DFT results

zinc-blende Si0.5Ge0.5, point defect Pt(Si), an ordered alloy, net spin 1 μB at charge -1 and 0 μB at charge -2 by r²SCAN + one-dimensional multiphonon theory with HSE06 coupling (remark: the same atoms are lower as another defect; the spin is unsure; one charge would lose its carrier to a band; the carrier changes its orbital on the way; from an extrapolated curve; such values missed their lab check badly, and real capture can be far faster) -> electron capture cross-section σ_n at 300 K via direct multiphonon emission, defect charge q = -1 before capture 6.9e-18 cm²
Ti substituting for Si at the coincidence interface of C54 TiSi2(001) with Ta-terminated WC-type TaN(0001), one antisite atom per 1.38 nm², matched at 7:19 surface cells, rotated by 4.2°, TaN strained by -1.2% and -1.8%, with a the shortest axis and c the longest by r²SCAN (remark: this method missed its lab check; an idealized interface, with no sites tried inside the TaN; the host has moments that may be an artifact; the conductor would break within itself first) -> Rice–Wang ΔW_sep per antisite atom (TaN fracture surface, < 0 embrittling) 0.33 eV, areal change in work of separation, antisite atom on the TaN fracture surface 0.04 J/m^2